Crystal; Space group; System; Functional; Phonon frequency below which 50% of the heat is carried for a grain size of 100 nm [1/cm]; Phonon frequency below which 90% of the heat is carried for a grain size of 100 nm [1/cm]
CuTiO₃; P-1; 600 K; r2SCAN; 85; 303
CuMg(SO₄)₂; P2₁/c; 300 K; r2SCAN; 76; 221
CuV₃O₈; P-1; 600 K; r2SCAN; 80; 311
Sr3PbNiO6; R-3c; at 300 K; r²SCAN+U; 69; 209
SbSiSe3; R-3; at 300 K; r²SCAN+rVV10; 35; 91
Ca11Fe2N10; Cm; at 600 K; r2SCAN; 67; 220
AgGa₅Se₈; P-42m; 300 K; r²SCAN+rVV10; 54; 95
WCl₃; P1; 300 K; r²SCAN+U+rVV10; 25; 39
Al₃O₄F; Cc; 300 K; r2SCAN; 152; 368
CaCuP2O7; P21/c; at 300 K; r2SCAN; 71; 198
BaGeS₂; P2₁/c; 600 K; r²SCAN+rVV10; 46; 175
MgMnV(PO₄)₂F₂; P-1; 600 K; r²SCAN+U; 102; 340
Ba₃ZrSn₂O₉; P-3m1; 300 K; r2SCAN; 132; 290
xenotime-type ScPO₄; -; 300 K; r2SCAN; 153; 320
GeO2; I-42d; at 600 K; r2SCAN; 78; 218
RhAsS; P2₁3; 600 K; r2SCAN; 99; 166